At the r²SCAN+U level, Li4V3O8 (space group R-3m, rhombohedral) shows a magnetization M of 0.0 μ_B/atom.
According to DFT (PBE), CaNb2B6 (space group P6/mmm) has a magnetization M of 0.0 μ_B/atom.
At the DFT (PBE) level, LaNiGeH (space group I41md, tetragonal) shows a magnetization M of 0.0 μ_B/atom.
According to hybrid DFT (HSE06), AcPTe (space group P21/m) has a magnetization M of 0.0 μ_B/atom.
According to DFT (r2SCAN), Na5Hf2F13 (space group C2/m, monoclinic) has a magnetization M of 0.0 μ_B/atom.
According to r²SCAN+rVV10, CsKTe3 (space group Cmc21, orthorhombic) has a magnetization M of 0.0 μ_B/atom.
At the DFT (r2SCAN) level, ThPt2Al2 (space group P4/nmm, tetragonal) shows a magnetization M of 0.1 μ_B/atom.
At the r²SCAN+rVV10 level, LuZnScTe4 (space group C2/m, monoclinic) shows a magnetization M of 0.0 μ_B/atom.